Computed values

At the LAK on r2SCAN geometries level, an O atom (bonded to 2 In and 2 Ga; 3.44 Å from the defect) at an O vacancy holding one H (charge -1; as H on metal; the missing O was bonded to 3 In and 1 Ga; nearest metals In at 1.9 Å, Ga at 2.1 Å, In at 2.1 Å, In at 2.6 Å and In at 3.3 Å) in amorphous In-Ga mixed oxide with a molar In-to-Ga ratio of 2:1 (remark: such values missed their lab check; a learned potential made the glass; the structure isn't a minimum in HSE06; it may ionize in a larger cell; metals trap two of the electrons, and in HSE06 such forms are almost never as stable as charge +1) shows a ¹⁷O C_Q of 4.80 MHz.
At the ωB97M-V/SMD//B3LYP-D4 level, the first intermediate in the aqueous cleavage of the Si-Sb bond of Si(OH)3-SbH2 (a cluster model of antimony-doped silicon) by water (3 further explicit waters, in pure water, associative path; at this point: adduct) shows a Wiberg index of the scissile Si–Sb bond to the leaving group of 0.90, an intrinsic atomic orbital (IAO) charge on the Si center of 1.51 e and an IAO atomic charge on the departing Sb atom of 0.11 e.
At the optB86b-vdW on r2SCAN geometries level, calcium incorporated on the aluminum sublattice in nickel monoaluminide (NiAl) [Pm-3m] (rich limits set by the pure elements or spontaneous vacancies, ignoring other compounds) (remark: not checked against measurements) shows a dissolution energy of Ca from bulk Ca (Ni-rich) of 1.11 eV and a dissolution energy of Ca from bulk Ca (Al-rich) of 2.17 eV.
At the r²SCAN level, an extra Mn atom in amorphous InGaZnO4 (charge +4, mean over cells' lowest sites) (remark: a learned potential made the glass) shows a Bader charge on the Mn atom of 1.99 e and a total magnetization of 3 μB.